Task: estimate the DFT (r2SCAN) result for TaCoSi in Pnma.
Answer: shear modulus μ 150 GPa and Young's modulus 377 GPa

Q: What does DFT (r2SCAN) give for GdSiBO5 in P21/c?
A: The shear modulus μ is 80 GPa and the Young's modulus is 202 GPa.

Task: estimate the r2SCAN+rVV10 result for MgGa2Te2 in I41/amd.
Answer: shear modulus μ 18 GPa and Young's modulus 48 GPa

Task: estimate the DFT (PBEsol) result for In2BiTe in P4/mmm.
Answer: shear modulus μ 21 GPa and Young's modulus 56 GPa

Q: What does DFT (r2SCAN) give for CaY2Cu15 in P6/mmm?
A: The shear modulus μ is 47 GPa and the Young's modulus is 125 GPa.

Task: estimate the r2SCAN+rVV10 result for Zn2GeAs2I2 in P-4m2.
Answer: shear modulus μ 18 GPa and Young's modulus 44 GPa

Task: estimate the DFT (r2SCAN) result for K3GaAl8 in I-4m2.
Answer: shear modulus μ 22 GPa and Young's modulus 56 GPa

Q: What does r2SCAN+U give for Fe2O(PO4) in C2/c?
A: The shear modulus μ is 69 GPa and the Young's modulus is 183 GPa.